At the r2SCAN meta-GGA level, an In atom (bonded to 5 O and 1 H; to 6 O without the defect; 1.95 Å from the defect) at an O vacancy holding one H (charge +1; as H on metal; the missing O was bonded to 2 In and 1 Ga; nearest metals In at 2.1 Å, In at 2.2 Å, Ga at 2.9 Å, Zn at 3.8 Å and Zn at 4.1 Å) in low-density amorphous InGaZnO4 (5.53 g/cm³) (remark: such values missed their lab check, which had only other elements; a learned potential made the glass) shows a ¹¹⁵In C_Q of 242 MHz and a quadrupolar asymmetry of 0.72.